Computed values

formula  symmetry  case  measured  functional  computed band gap [eV]
InGa7Te3Se5  P3m1  +1.5% biaxial strain in the (0001) plane  -  r2SCAN50  2.98
monoclinic ZrTiTe4  P2/m, no. 10  -2.4% (100) biaxial strain  -  mBEEF  0.00
cubic In2Sn  Fm-3m, no. 225  -  -  PBEsol  0.00
Bi  Pnma  -  Bi (phase not stated): band gap 0.8 eV (monolayer, planar honeycomb bonded to SiC(0001), topologically nontrivial gap)  HSE06  0.00